Computed values

Calculations on neutral Cd<sub>Ag</sub> in CdAg<sub>2</sub>Mg [Fm-3m] (supercell size: 32 atoms) with RPBE yield a D(E) averaged from about 0.4 eV below to about 0.4 eV above E<sub>F</sub> of 0.264 states/eV per atom. Calculations on neutral V<sub>Ir</sub> in rutile-type iridium oxide (supercell size: 24 atoms) with DFT (PBEsol) yield a D(E) averaged from about 0.4 eV below to about 0.4 eV above E<sub>F</sub> of 0.533 states/eV per atom. With DFT (r2SCAN), we obtain for WTiN2 [P-3m1] a D(E) averaged from about 0.4 eV below to about 0.4 eV above E<sub>F</sub> of 0.269 states/eV per atom. With DFT (PBE), we obtain for In4Sb3As [I-42m] a D(E) averaged from about 0.4 eV below to about 0.4 eV above E<sub>F</sub> of 0.453 states/eV per atom. With DFT (r2SCAN), we obtain for Ni<sub>2</sub>ThGe<sub>2</sub> [I4/mmm] (+0.75% biaxial strain in the (001) plane, indexed on the ordered cell) a D(E) averaged from about 0.4 eV below to about 0.4 eV above E<sub>F</sub> of 0.629 states/eV per atom. With DFT (PBE), we obtain for HfTi3Si4 [Pmmm] a D(E) averaged from about 0.4 eV below to about 0.4 eV above E<sub>F</sub> of 0.566 states/eV per atom. Calculations on TaWCN [Pmm2] with LAK yield a D(E) averaged from about 0.4 eV below to about 0.4 eV above E<sub>F</sub> of 0.076 states/eV per atom. Calculations on neutral C<sub>N</sub> in Nb<sub>2</sub>CN [Pmm2] (supercell size: 32 atoms) with DFT (r2SCAN) yield a D(E) averaged from about 0.4 eV below to about 0.4 eV above E<sub>F</sub> of 0.532 states/eV per atom.